First-principles data

Crystal	Space group	Method	Mean atomic volume [A^3/atom]
Al₂ScN₃	I4cm	r2SCAN	11.4
CsLiFeCrV2O9	P21/m	r2SCAN	15.0
Mn2FeMoO6	R3	r2SCAN+U	11.1
Al₄Pd₂Fe	R3̄m	r2SCAN	14.8
Ta₂ZrC₂	R3̄m	r2SCAN	13.5
BaGeO₂	R3̄m	r2SCAN	21.4
BiAsS3	P21/m	r2SCAN+rVV10	24.2
Cs2NiO3	Cmcm	r2SCAN	19.2